When the (11-20) surface of Ga2BP3 (P3m1) (5.4 Å film) is calculated with TM (remark: doubtful: it includes the strain energy of another functional's geometry), the surface energy γ is 0.82 J m⁻².
We ran DFT-PBEsol on the CGe3Sn2(11-20) surface (P3m1) (5.9 Å film) and found that its surface energy γ is 0.56 J m⁻².
When the Cu3Ga8Pd2(010) surface (Cmmm) (18.4 Å film) is calculated with optPBE-vdW (remark: doubtful: it includes the strain energy of another functional's geometry), the surface energy γ is 1.04 J m⁻².
We ran DFT-r2SCAN on the nickel disulfide(100) surface (Pnnm) (4.5 Å film) and found that its surface energy γ is 0.72 J m⁻².
When the Pt4Rh3Ru2(001) surface (C2/m) (11.6 Å film) is calculated with optB88-vdW (remark: doubtful: it includes the strain energy of another functional's geometry), the surface energy γ is 2.15 J m⁻².
We ran rev-vdW-DF2 on the As4BiLa5(110) surface (I4/mmm) (9.3 Å film) (remark: doubtful: it includes the strain energy of another functional's geometry) and found that its surface energy γ is 0.69 J m⁻².
We ran PET-OMat-S (machine-learned potential) on the Mo5Ta2(10-11) surface (R-3m) (7.6 Å film) and found that its surface energy γ is 3.18 J m⁻².
When the Al4CuNi5(110) surface (P4/mmm) (8.1 Å film) is calculated with optPBE-vdW (remark: doubtful: it includes the strain energy of another functional's geometry), the surface energy γ is 1.60 J m⁻².